We ran DFT (r2SCAN) on CuAlSnS4 in Imma and found that its formation enthalpy is -0.77 eV/atom.
We ran DFT-PBE on LiAlS2 in Pna21 and found that its volume per atom is 20.2 Å^3/atom.